Computed values

tetragonal TiIrCoAl (space group P4mm) was studied in MACE-MPA-0 (machine-learned potential), where its frequency of the lowest Γ-point optical mode (negative values denote imaginary frequencies) equals 139.5 cm^-1.
Molybdenum on the tungsten site (MoW) in orthorhombic HfWSi (space group Pnma) (12.5% Mo) was studied in r²SCAN, where its density of states within about 0.4 eV of the Fermi energy equals 0.373 states/eV per atom.
orthorhombic TaNbNi<sub>2</sub> (space group Imma) was studied in HSE06, where its polycrystalline longitudinal elastic wave velocity v<sub>l</sub> equals 5.440 km s⁻¹, its v<sub>t</sub> (polycrystal) equals 2.776 km s⁻¹ and its θ<sub>D</sub> from the mean sound velocity equals 381.8 K.
Zirconium on the titanium site (ZrTi) in orthorhombic AgMnTiS<sub>4</sub> (space group Imma) (1 in 4) was studied in HSE06 (remark: doubtful: it relaxed to a cell whose proportions differ from the given one's by over 8%), where its density of states within about 0.4 eV of the Fermi energy equals 0.053 states/eV per atom, its net spin magnetization integrated over the cell equals 0.000 Bohr magnetons and its maximum local spin moment equals 4.007 Bohr magnetons.
La3Au2Si4 (space group C2/m) was studied in PBEsol, where its frequency of the lowest Γ-point optical mode (negative values denote imaginary frequencies) equals 59.69 cm^-1.
Within r²SCAN, zirconium on the gallium site (ZrGa) in Cr<sub>2</sub>GaC MAX phase (12.5% Zr) is found to have a density of states within about 0.4 eV of the Fermi energy of 0.768 states/eV per atom.
triclinic InGa<sub>2</sub>AlN<sub>2</sub>P<sub>2</sub> (space group P1) was studied in r²SCAN, where its average volume per atom equals 16.3 A^3/atom.
Within r2SCAN+D4, RbK4CuSb2 (space group R-3m, no. 166) is found to have a hole conductivity effective mass (directional harmonic mean) of 0.939 m0.
Lutetium on the palladium site (LuPd) in pyrite-type PdN<sub>2</sub> (1 in 8) was studied in r²SCAN, where its a-axis lattice constant equals 5.036 Å, its mean dopant-site bond length (CN = 6) equals 2.301 Å and its relative change in volume per atom equals 0.474 %.
Within OFR2, monoclinic Pt<sub>8</sub>Sb (space group C2/m) is found to have a density of states within about 0.4 eV of the Fermi energy of 0.942 states/eV per atom.
Within r²SCAN, Sn substituting for Sb in HfNb2Sb (space group Cmcm) (25% Sn) is found to have a density of states within about 0.4 eV of the Fermi energy of 0.674 states/eV per atom.
Tellurium on the phosphorus site (TeP) in monoclinic ZnGePAs (space group Cc) (1 in 8) was studied in HSE06 (remark: doubtful: it includes the strain energy of another functional's geometry), where its substitution energy equals 1.43 eV.